WC predicts that InNi<sub>2</sub>La (Pmma, no. 51) has a density of states within about 0.4 eV of the Fermi level of 0.677 states/eV per atom.